Within PET-MAD-S 1.6 (machine-learned potential), tetragonal ZnRu2V (space group P4/mmm) (under uniaxial strain of -1.5% in the [110] direction, other dimensions fixed) (remark: without LO-TO splitting) is found to have an ω_max(Γ) of 288 cm⁻¹.